Calculated properties

compound & case & theory & remark & result \\
\hline
the reaction Rh(CH2CHCH2)(CO)2* → Rh(CH2CHCH2)(CO)* + CO* on Rh(111) precovered with 9.9 H per nm² & 1.01 nm² cell & rev-vdW-DF2 & this method missed its lab check on clean surfaces' barriers & activation energy (Ea) relative to the adsorbed reactant state 0.17 eV; energy of the activated complex relative to the reactant in the gas phase -2.87 eV; ΔΔE_TS (covered − clean, each vs. gas phase) 0.14 eV \\
amorphous In-Ga-Zn oxide (In:Ga:Zn = 1:3:6) & Zn atom (bonded to 4 O; 3.43 Å from the defect) at an O vacancy holding two H (charge 0; as two H on metals; the missing O was bonded to 1 Ga and 3 Zn; nearest metals Ga at 1.6 Å, Zn at 2.1 Å, Zn at 2.2 Å, Zn at 2.7 Å and Zn at 3.4 Å) & DFT (r2SCAN) & not checked against measurements; a learned potential made the glass; with the core hole its sign may differ & initial-state ΔBE(Zn 1s) vs. the Zn mean in the defect-free film -0.18 eV; initial-state Zn 1s core-level shift (CLS) from the same atom's binding energy in the pristine structure 0.05 eV \\
nucleophilic attack by F⁻(aq) on the SiON model cluster Si(OH)3-OSi(NH2)3 with rupture of the Si–O bond & extra explicit waters: 3, etchant: 1 M, mechanism: associative & ωB97M-V/C-PCM//B3LYP-D4 & this method missed its lab check & complexation free energy at 25 °C (reactant complex minus separated reactants) 14.2 kJ/mol; relative Gibbs energy of TS1 (Si-F formation, 25 °C, separated reactants taken as zero) 50.1 kJ/mol; ΔGIM relative to the sum of the isolated reactants (adduct intermediate, T = 25 °C) 31.6 kJ/mol; ΔG of TS2 vs. separated reactants (Si–O cleavage, 25 °C) 58.5 kJ/mol; ΔG of the product complex vs. separated reactants (25 °C) 28.5 kJ/mol \\
reactant complex of the gas-phase ligand exchange Al(CH3)F2 + Al(CH3)3 → Al(CH3)2F + Al(CH3)2F & spin multiplicity 1 & PBE0-D3(BJ)//ωB97X-D3(BJ) & not checked against measurements & relative enthalpy at 298 K (vs. separated reactants) -97.0 kJ/mol \\